intermetallic Y<sub>5</sub>RhAu<sub>4</sub>(110) surface (space group P4/mmm, No. 123), 5.0 Å film; r²SCAN; density of states within about 0.2 eV of the Fermi level 0.906 states/eV per atom
RuCoNi2 (space group R-3m); mTASK; density of states within about 0.2 eV of the Fermi level 1.123 states/eV per atom; mean Fermi velocity 3.404 10⁵ m/s; spin polarisation near the Fermi level -45.40 %; largest spin moment on one atom 2.103 μB
intermetallic Pd<sub>5</sub>Ag (space group Cmmm, No. 65); r²SCAN; density of states within about 0.2 eV of the Fermi level 1.362 states/eV per atom
intermetallic ScTi<sub>3</sub>In<sub>3</sub>(0001) surface (space group P6<sub>3</sub>/m, No. 176), 11.7 Å film; HISS; density of states within about 0.2 eV of the Fermi level 0.467 states/eV per atom
titanium silicide (Ti<sub>8</sub>Si) (space group I4/mmm, No. 139), (100)-oriented surface, 4.3 Å film; r²SCAN; density of states within about 0.2 eV of the Fermi level 1.210 states/eV per atom
intermetallic Y<sub>2</sub>CuAl<sub>3</sub>(010) surface (space group Cm, No. 8), 6.6 Å film; r²SCAN; density of states within about 0.2 eV of the Fermi level 0.582 states/eV per atom
In<sub>2</sub>ZnPdPt<sub>2</sub>Hf<sub>3</sub>(010) surface (space group Amm2, No. 38), 12.9 Å film; r²SCAN; density of states within about 0.2 eV of the Fermi level 0.607 states/eV per atom
vanadium thallium fluoride (VTlF<sub>2</sub>), (11-20) film, about 10 Å thick (on the ordered crystal's own axes), with Al for the outermost Tl; GGA-PBEsol (remark: doubtful); density of states within about 0.2 eV of the Fermi level 0.300 states/eV per atom; spin polarisation near the Fermi level 50.09 %
cesium mercury bromide (Cs<sub>2</sub>HgBr) (space group Cmcm, No. 63); GGA-PBEsol; density of states within about 0.2 eV of the Fermi level 0.477 states/eV per atom; shear modulus (Hill average) 3.66 GPa; Young's modulus (Hill average) 9.52 GPa; Poisson's ratio (Hill average) 0.300; longitudinal speed of sound in a polycrystal 1.656 km/s; transverse speed of sound in a polycrystal 0.885 km/s
intermetallic Ir<sub>3</sub>Co(100) surface (space group Imm2, No. 44), 6.7 Å film; BEEF-vdW; density of states within about 0.2 eV of the Fermi level 1.593 states/eV per atom; spin polarisation near the Fermi level -10.54 %; largest spin moment on one atom 1.765 μB
intermetallic TaPd<sub>2</sub>Zn (space group P4/mmm, No. 123); mBEEF; density of states within about 0.2 eV of the Fermi level 0.466 states/eV per atom; mean Fermi velocity 5.426 10⁵ m/s
scandium molybdenum nitride (Sc<sub>5</sub>MoN<sub>6</sub>) (space group C2/m, No. 12), (010)-oriented surface, 14.0 Å film; HSE; density of states within about 0.2 eV of the Fermi level 0.369 states/eV per atom
intermetallic RuRhZnSn(110) surface (space group F-43m, No. 216), 8.7 Å film; SOGGA (remark: doubtful); density of states within about 0.2 eV of the Fermi level 0.678 states/eV per atom
TaNbAu2 (space group Cmm2), (010) surface, 8.4 Å film; r²SCAN; density of states within about 0.2 eV of the Fermi level 0.730 states/eV per atom
intermetallic MgLa<sub>2</sub>Cu<sub>2</sub> (space group P4/mbm, No. 127); vdW-DF-C09; density of states within about 0.2 eV of the Fermi level 0.937 states/eV per atom
intermetallic Ti<sub>2</sub>NbAl<sub>9</sub>(001) surface (space group Immm, No. 71), 11.5 Å film; r2SCAN+rVV10+SOC; density of states within about 0.2 eV of the Fermi level 0.524 states/eV per atom
MgNiIn (space group Pnma), (010) surface, 4.3 Å film; r²SCAN (remark: doubtful); density of states within about 0.2 eV of the Fermi level 0.319 states/eV per atom
intermetallic CaSc<sub>4</sub>Ga<sub>5</sub>(110) surface (space group P4/mmm, No. 123), 9.5 Å film; DFT-LDA; density of states within about 0.2 eV of the Fermi level 0.659 states/eV per atom
intermetallic Hf<sub>3</sub>Ru<sub>2</sub>Pd, (101) film, about 12 Å thick ({310} on the underlying cubic axes); GGA-PBEsol; density of states within about 0.2 eV of the Fermi level 0.678 states/eV per atom
ZrIn2 (space group I41/amd), (001) surface, 20.3 Å film; r2SCAN+SOC; density of states within about 0.2 eV of the Fermi level 0.359 states/eV per atom
intermetallic VMo<sub>4</sub>(100) surface (space group C2/m, No. 12), 12.6 Å film; r²SCAN; density of states within about 0.2 eV of the Fermi level 0.666 states/eV per atom
YbZnSn (space group P63mc), (10-10) surface, 15.9 Å film; optB86b-vdW (remark: doubtful); density of states within about 0.2 eV of the Fermi level 0.425 states/eV per atom
intermetallic CaYPt<sub>2</sub>(110) surface (space group P4/mmm, No. 123), 7.3 Å film; MS-PBEl (remark: doubtful); density of states within about 0.2 eV of the Fermi level 0.565 states/eV per atom
SrHfPd2 (space group P4/mmm); TM; density of states within about 0.2 eV of the Fermi level 0.616 states/eV per atom; mean Fermi velocity 4.541 10⁵ m/s